DFT results

- InGaZnO4 in a low-density amorphous state at 5.53 g/cm³, Zn atom (neighbours O at 1.93, 1.95 and 1.98 Å; H at 1.70 Å; nearest metal Ga at 3.07 Å; 1.7 Å from the defect) at an O vacancy holding two H (charge 0; as two H on metals; the missing O was bonded to 2 In and 1 Zn; nearest metals In at 2.0 Å, Zn at 2.1 Å, In at 2.1 Å, Zn at 3.6 Å and Zn at 3.6 Å): DFT-r2SCAN (remark: not checked against measurements; a learned potential made the glass; with the core hole its sign may differ) initial-state Zn 1s core-level binding energy shift relative to the Zn average in the defect-free film 0.38 eV, initial-state Zn 1s core-level shift (CLS) from the same atom's binding energy in the pristine structure 0.70 eV